Computed values

Q: What does r2SCAN give for tetragonal HfAg2Zn3 intermetallic [P4/mmm, No. 123]?
A: The unscreened intraband plasma energy is 5.68 eV, the minimum unscreened plasma energy over polarizations is 4.38 eV, the lowest bulk plasmon energy is 13.18 eV, the plasmonic quality factor −ε_1/ε_2 at 633 nm is 1.3, the absorptance averaged over the solar spectrum in the opaque limit is 30 % and the T_vis of a 10 nm film is 38 %.